Computed values

[HSE06 on r2SCAN geometries] amorphous In-Ga-Zn oxide (In:Ga:Zn = 1:3:6), O atom (bonded to 1 In, 1 Ga and 1 Zn; 3.21 Å from the defect) at an O vacancy holding one H (charge +1; as H on metal; the missing O was bonded to 1 Ga and 2 Zn; nearest metals Zn at 1.8 Å, Ga at 1.8 Å, Ga at 2.8 Å, Zn at 2.9 Å and Zn at 3.4 Å) (remark: such values missed their lab check; a learned potential made the glass): ¹⁷O quadrupole coupling C_Q (eQV_zz/h) = 5.14 MHz
[HSE06 on r2SCAN geometries] amorphous In-Ga oxide (In:Ga = 1:1), Ga atom (bonded to 5 O; 2.65 Å from the defect) at interstitial H (charge -1; as a hydroxyl; nearest metals Ga at 2.3 Å, Ga at 2.6 Å, In at 2.6 Å, Ga at 2.6 Å and In at 2.7 Å) (remark: such values missed their lab check; a learned potential made the glass; metals trap two of the electrons, and in HSE06 such forms are almost never as stable as charge +1; includes a lasting rearrangement of the glass): ⁷¹Ga quadrupolar coupling constant C_Q = 12.9 MHz
[HSE06 on r2SCAN geometries] non-crystalline In-Zn oxide of metal composition In:Zn = 2:1, In atom (bonded to 6 O at 2.10 to 2.54 Å), quenched structure 5, no defects (remark: such values missed their lab check, which had only other elements; a learned potential made the glass): C_Q (e²qQ/h) of ¹¹⁵In = 178 MHz
[optB88-vdW//rev-vdW-DF2] decomposition of N₂H₄* to NH₂NH* + H* over Rh(111) in the presence of coadsorbed cyclopentadienyl (Cp) at 1.3 nm⁻², 1.57 nm² of surface per periodic cell (remark: the same calculation in rev-vdW-DF2 missed its lab check on clean surfaces' barriers): forward activation barrier from the adsorbed reactant = 0.76 eV, activation energy of the reverse reaction from the separately adsorbed products = 1.15 eV
[HSE06 ΔSCF on r2SCAN+rVV10 geometries] bare β-Ga2O3(010), Si atom (in C4H12N2Si; bonded to 2 N, and to 2 O of the surface) of reacted SiH(NMe2)3 (split into C4H12N2Si (on Ga and O), H (on Ga) and C2H6N (on Ga)), coverage 0.73 per nm² (remark: its lab check passed, but had no case like this; the surface is metastable, as it has a lower form; other products may be lower): Si 2p3/2 binding energy (referenced to the vacuum level of the adsorbate-free surface, calibrated to one measured line) = 108.14 eV
[r2SCAN] orthorhombic IrSi (Pnma), fluorine in an interstitial position (Fᵢ), stablest site, F sits on Si site and the ousted Si moves off-lattice, F surrounded by 1 Si and 1 Ir atoms, host Si shifted off lattice sites: minimum F-Si distance = 1.68 Å, minimum F-Ir distance = 2.15 Å, d(F–V_Si) with the vacancy at the nearest ideal Si site = 0.65 Å
[r2SCAN+rVV10 on rev-vdW-DF2 geometries] bare Al(111) substrate, ordered monolayer of the amine C8H19N (R-NH2 → RNH2*, R = octyl) (remark: this kind of calculation missed its lab check): most stable coverage by energy per molecule (among 3.63, 4.15 and 4.84) = 3.63 molecules/nm²
[HSE06 on r2SCAN+rVV10 geometries] polar orthorhombic (Pca21) HfO2 with La on 3.12% of the cation sites and P on 3.12% of the cation sites, stress-free, one quasi-random Hf30LaPO64 cell, uniform polarization reversal with oxygen crossing the cation planes, through Pbcm: calculated band gap (at the transition state) = 5.64 eV
[rev-vdW-DF2] reaction SiH₃N(CH₃)₂* → N(CH₃)₂* + SiH₃* on the Co/Si termination of CoSi(100) precovered by CO at 3.4 per nm², 1.17 nm² of surface per periodic cell (remark: this method missed its lab check on clean surfaces' barriers; an adsorbed state may be short-lived; it may split as it lands; only an estimate, as no saddle converged): forward activation barrier from the adsorbed reactant = 1.23 eV
[rev-vdW-DF2//r2SCAN+rVV10] H-adsorbed Co(0001) (θ = 4.8 H/nm², initially adsorbate-free surface), removal of one surface atom as Co(g), simulation cell with a 0.63 nm² cross-section parallel to the surface (remark: not checked against measurements; an upper bound): ΔE_rem (minimum over sites found, any ligands supplied by the surface) = 6.56 eV
[HSE06 ΔSCF] HfO₂/SiO₂/Si₀.₇₅Ge₀.₂₅(001) (channel strained to Si), Si atom (bonded to 2 Si at 2.33 to 2.34 Å, 1 Al at 2.37 Å and 1 Ge at 2.44 Å; bonded to the added Al; 1.7 Å into the Si0.75Ge0.25 from the Si0.75Ge0.25/SiO2 interface at the channel's upper face) at a Si dangling bond (backed by one Ge, one O and one Si) with Al in place of the Si (charge 0; 0.7 Å into the Si0.75Ge0.25 from the Si0.75Ge0.25/SiO2 interface at the channel's upper face) in a stack (remark: atoms' shifts narrowly missed their lab check; one small model of the interface; the alloy is an ordered stand-in; the frozen core made Si's shifts 12% too large in test molecules): ΔEB(Si 2p) with respect to the mean EB inside the Si₀.₇₅Ge₀.₂₅ without the defect = -0.42 eV
[HSE06//r2SCAN+rVV10] pristine bixbyite Y₂O₃(111) after O-to-S substitution at 0.5 sites per nm², reaction O(surface) + 1/2 S2(g) → S(surface) + 1/2 O2(g), simulation cell with a 1.94 nm² cross-section parallel to the surface (remark: not checked against measurements): coverage-averaged reaction energy, 0 → this coverage = 1.26 eV
[PBEsol on r2SCAN geometries] cubic AuAl₂ (Fm3̄m), beryllium substitutional on gold (Be_{Au}), chemical potentials bounded by the elemental phases or spontaneous vacancy formation, competing compounds not considered (remark: not checked against measurements): Be impurity formation energy in the Au-rich limit, referenced to bulk Be = 1.78 eV, Be impurity formation energy in the Al-rich limit, referenced to bulk Be = 0.42 eV
[r2SCAN+rVV10] bare monoclinic HfO2(001), C atom (bonded to H, 2 C and Ru, and to Hf of the surface; one of 2 alike) of intact adsorbed Ru(EtCp)2, coverage 0.95 per nm² (remark: the surface is metastable, as it has a lower form; partly dissociated, with a bond stretched by over 18%; a bond of the surface opens): d(C–H) = 1.09 Å, C-C bond length (min) = 1.42 Å, longest C-C bond distance = 1.45 Å, d(C–Ru) = 2.31 Å, C–Hf bond length to the surface = 2.51 Å, height relative to the topmost heavy atom of the surface before adsorption = 1.1 Å
[HISS] m-ZrO₂, carbon substitutional on oxygen (C_{O}), O site with 4 Zr ligands, mean bond length 2.21 Å, net spin moment 1 μB when the charge is -1 and 0 μB when it is -2 (remark: one charge is never the lowest (negative U); such values missed their lab check): emission bandwidth at 0 K for electron capture by a center of charge -1 = 0.54 eV
[r2SCAN molecular dynamics] α-cristobalite SiO2(101) with 2.4 OSiMe3 and 2.4 OH per nm², one impact of a neutral 50 eV Ar atom, incident along the normal, on a line that passes 1.79 Å from H 0.4 Å above the top and 1.19 Å from H 0.1 Å below the top, slab at 0 K, depths below the host's highest atom, negative above it (remark: one trajectory, not a mean): substrate kinetic energy Ek at 0.8 fs = 0.00 eV, substrate kinetic energy Ek at 5 fs = 0.00 eV, substrate kinetic energy Ek at 9.2 fs = 0.01 eV, substrate kinetic energy Ek at 13.4 fs = 0.15 eV, substrate kinetic energy Ek at 17.7 fs = 0.93 eV, substrate kinetic energy Ek at 22 fs = 2.01 eV
[rev-vdW-DF2 with spin-orbit coupling] AbC BcA-stacked parallel bilayer of CdI₂-structured ZnBr₂ on PtSe₂, anion positions in capital letters, lowest plane first, strained to remove the lattice mismatch (remark: not checked against measurements): VB edge position at Γ relative to E_vac on the upper side = -5.535 eV, layer-resolved VBM weight (layer 1, numbered bottom to top) = 100 %, layer-resolved VBM weight (layer 2, numbered bottom to top) = 0.00 %, CBM with respect to the top-surface vacuum level (at 0.44 of the distance from Γ to M) = -4.385 eV, layer-projected weight of the conduction band minimum (CBM) on layer 1 from the bottom = 97 %, layer-projected weight of the conduction band minimum (CBM) on layer 2 from the bottom = 3 %
[ωB97M-V/C-PCM//B3LYP-D4] cleavage of the Si–Cl bond in the Si(SiH₃)₃–Cl cluster model of halogen-etched silicon by HF₂⁻ in aqueous solution, with 2 extra explicit water molecules and 1 M etchant, via an associative route (remark: this method missed its lab check; the change with temperature is unreliable; rough, as its top isn't a saddle): log10 of the per-bond transition state theory rate in s⁻¹ at 80 °C in 1 M etchant = 8.9
[ωB97M-V/C-PCM//B3LYP-D4] Zr-O cleavage by aqueous acetic acid in a Zr(OH)₃-OZr(OH)₃ cluster representing ZrO₂, microsolvated by 3 additional H2O, etchant at 1 M, associative route (new group binds the metal first), not the lowest identified (remark: this method missed its lab check; the metal has fewer neighbors than in many solids, so may react far more easily than its film; the metal may hold too few waters; ωB97M-V's barriers on metals are below measured ones; forms with a further bridge, which can be much lower, were left out): largest free energy barrier at 25 °C measured from the reactants or any preceding minimum = 59.4 kJ/mol
[rev-vdW-DF2] the reaction Mo((CH3)3CN)2(N(CH3)2)2* → Mo((CH3)3CN)(N(CH3)2)2* + (CH3)3CN* on Mo(110) precovered with 14.3 Al per nm², 1.75 nm² cell (remark: the saddle has no imaginary mode on a rigid slab): molybdenum-nitrogen distance in the activated complex (bond being broken) = 2.83 Å, Bader charge on the adsorbate in the transition state (net) = -3.01 e, ZPE(TS) − ZPE(reactant state) = -0.01 eV
[HSE06] wurtzite AlN (P63mc), Hf on Al's site next to Zn on Al's site, in its lowest form at each charge (remark: not checked against measurements): formation enthalpy change ΔHf of the defect (q = -1, EF = E_VBM) at -1.5% hydrostatic volumetric strain = 265 meV, formation enthalpy change ΔHf of the defect (q = -1, EF = E_VBM) at +1.5% hydrostatic volumetric strain = -261 meV, E_form(ε_biax = -2%) − E_form(ε_biax = 0), (001) plane, q = -1, EF = EV = 754 meV, E_form(ε_biax = +2%) − E_form(ε_biax = 0), (001) plane, q = -1, EF = EV = -800 meV, strain-induced shift in formation energy for the lowest-energy defect orientation, uniaxial stress along [100], -1% strain, q = -1, EF = E_VBM = 138 meV, strain-induced shift in formation energy for the lowest-energy defect orientation, uniaxial stress along [100], +1% strain, q = -1, EF = E_VBM = -146 meV
[LAK with a full core hole on r2SCAN geometries] non-crystalline Ga-Zn oxide of metal composition Ga:Zn = 1:2, O atom (neighbours Ga at 1.87 Å (which has 4 O), Ga at 1.91 Å (4 O), Zn at 2.00 Å (4 O), Zn at 2.38 Å (5 O)), non-defective cell, melt-quench realization 2, spectrum broadened by 1 eV, photon energies calibrated using the experimental ZnO peak (remark: not checked against measurements; a learned potential made the glass): oxygen K-edge photoabsorption cross section at peak 1 of 2 = 1.28 Mb, X-ray absorption cross-section σ at the 2nd of 2 O K-edge peaks = 0.97 Mb
[LAK on r2SCAN geometries] amorphous In-Ga-Zn oxide (In:Ga:Zn = 2:1:1), O atom (bonded to 3 In and 1 Zn; 3.47 Å from the defect) at an O vacancy (charge +2; the missing O was bonded to 3 In and 1 Zn; nearest metals In at 2.2 Å, In at 2.4 Å, In at 2.4 Å, Zn at 2.9 Å and Ga at 3.5 Å) (remark: such values missed their lab check; a learned potential made the glass; includes a lasting rearrangement of the glass; the sign means little, as η is near 1): ¹⁷O quadrupole coupling C_Q (eQV_zz/h) = -2.21 MHz
[r2SCAN] amorphous In-Ga oxide (In:Ga = 1:2), In atom (bonded to 6 O; to 5 O without the defect; 2.04 Å from the defect) at an O vacancy with one H 4.3 Å away (charge +1; as H on metal; the missing O was bonded to 1 In and 2 Ga; the metals nearest to the vacant site are Ga at 1.9 Å, In at 2.0 Å, Ga at 2.3 Å, In at 2.9 Å and Ga at 3.5 Å) (remark: not checked against measurements; a learned potential made the glass; without the cell's charged background, about 0.2 eV higher per unit of positive charge; with the core hole its sign may differ): ΔEB(In 1s, initial state) with respect to the pristine-film In average = 0.08 eV, initial-state In 1s core-level binding energy shift relative to the same atom in the defect-free structure = 0.09 eV
[harmonic transition-state theory on r2SCAN+rVV10//rev-vdW-DF2] reaction Ru(PhEt)(chd)* + O* → Ru(cyclo[C(CH2CH2)CHCHCHCHCH])(chd)* + OH* on Ru(10-15), PhEt: ethylbenzene, chd: 1,3-cyclohexadiene (remark: the same calculation in rev-vdW-DF2 missed its lab check on barriers; a bond is so stretched that an adsorbate may be little more than its pieces): common logarithm of the rate constant of the back reaction in s⁻¹ per site, at 300 °C and unit coverages = 0.7
[optB88-vdW//rev-vdW-DF2] NH adspecies on the Al termination of NiAl(100) (remark: the same calculation in rev-vdW-DF2 missed its lab check): E_form using NH₃ gas and H₂ gas as references = -1.09 eV
[r2SCAN] self-trapped holes (a peroxide at charge +2) in amorphous In-Ga-Zn oxide (In:Ga:Zn = 2:3:1), on atoms no more than a few Å from an O site at the VB top that originally had 1.86 Å Ga–O, 1.88 Å Zn–O and 2.06 Å In–O bonds (remark: a learned potential made the glass; not checked against measurements, and a related check on crystals missed; a single hole may be bound too weakly; one site in one model; a lower form of another sort isn't counted): (2+/+) defect level below the bottom of the conduction band = 1.42 eV, (2+/+) defect level above the top of the valence band = 0.12 eV
[r2SCAN] non-crystalline In-Zn oxide of metal composition In:Zn = 5:1, In atom (bonded to 5 O; 2.64 Å from the defect) at interstitial H (charge +1; as a hydroxyl; nearest metals Zn at 2.4 Å, In at 2.6 Å, Zn at 2.7 Å, In at 2.7 Å and In at 2.8 Å) (remark: not checked against measurements; a learned potential made the glass; without the cell's charged background, about 0.2 eV higher per unit of positive charge; with the core hole its sign may differ): ΔEB(In 1s, initial state) with respect to the pristine-film In average = 0.21 eV, initial-state In 1s core-level binding energy shift relative to the same atom in the defect-free structure = 0.33 eV
[harmonic transition-state theory on optB88-vdW//rev-vdW-DF2] reaction Ru(dmbd)(CO)2* → Ru(dmbd)(CO)* + CO* on Al/Ru-terminated RuAl(110), dmbd: 2,3-dimethylbutadiene (remark: the same calculation in rev-vdW-DF2 missed its lab check on barriers): 200 °C forward rate constant, log10(k/s⁻¹) = 10.8, 300 °C forward rate constant, log10(k/s⁻¹) = 11.3, 400 °C forward rate constant, log10(k/s⁻¹) = 11.6, common logarithm of the rate constant of the back reaction in s⁻¹ per site, at 300 °C and unit coverages = 6.7
[dielectric-dependent r2SCAN hybrid on r2SCAN geometries] cubic InP (F4̄3m), perfect 0° (screw) dislocation, Burgers vector 1/2⟨110⟩, line along ⟨110⟩, core structure: shuffle set, in the middle of a six-membered ring, dipole array with cores 20 Å apart (remark: not checked against measurements): E_core + Eel per unit length of dislocation = 0.710 eV/Å
[RPBE ΔSCF on r2SCAN+rVV10 geometries] bare θ-TaN(0001), ending in Ta, surface Ta atom (bonded to H and 3 N, and to C of the adsorbate; level with the adsorbate-free surface's top heavy atom) beside reacted SiMe3(NMe2) (split into C4H12NSi (on Ta), CH2 (on Ta) and H (on Ta)), at a coverage of 1.12/nm² (remark: its lab check passed, but had no case like this; the surface is metastable, as it has a lower form; other products may be lower): Ta 4f7/2 relative binding energy (substrate line set to zero) = -0.61 eV
[ωB97X-D3(BJ)] the reactant complex of the gas-phase abstraction RuCl2(CO)3 + SiCl3 → RuCl(CO)3 + SiCl4, doublet: interatomic distance R(Ru-Cl) for the bond cleaved during the reaction = 2.29 Å, Ru-Cl MBO (bond broken on reaction) = 1.09, Si-Cl internuclear distance for the bond formed in going from reactants to products = 3.42 Å, silicon-chlorine bond order from Mayer analysis for the bond that the reaction forms = 0.00